First-principles data

gaseous GeF4(OH2), name: aquatetrafluorogermanium
functional: G0W0@ωB97X-D3(BJ)//ωB97X-D3(BJ)
remark: not checked against measurements
ionization energy of occupied level 8, counted from the highest, degenerate levels grouped: 20.7 eV
ionization energy of occupied level 9, counted from the highest, degenerate levels grouped: 21.1 eV
ionization energy of occupied level 10, counted from the highest, degenerate levels grouped: 34.6 eV
ionization energy of occupied level 11, counted from the highest, degenerate levels grouped: 36.7 eV
ionization energy of occupied level 12, counted from the highest, degenerate levels grouped: 37.5 eV

gaseous InMeBr2, name: dibromo(methyl)indium
functional: G0W0@ωB97X-D3(BJ)//ωB97X-D3(BJ)
remark: not checked against measurements
ionization energy of occupied level 8, counted from the highest, degenerate levels grouped: 23.3 eV
ionization energy of occupied level 9, counted from the highest, degenerate levels grouped: 23.7 eV
ionization energy of occupied level 10, counted from the highest, degenerate levels grouped: 25.6 eV
ionization energy of occupied level 11, counted from the highest, degenerate levels grouped: 25.6 eV
ionization energy of occupied level 12, counted from the highest, degenerate levels grouped: 25.6 eV